DFT results

When LiCa4Ga3N6 [Im-3m] is calculated with HSE, the computed Eg^dir is 2.152 eV, the directionally averaged hole effective mass (harmonic mean) is 0.742 m0, the Voigt–Reuss–Hill shear modulus is 35.07 GPa, the E_VRH is 89.48 GPa, the elastic modulus C11 is 121.9 GPa and the elastic modulus C12 is 38.74 GPa.
We ran rVV10 on LaScIn2O6 [R-3] and found that its computed Eg^dir is 2.752 eV.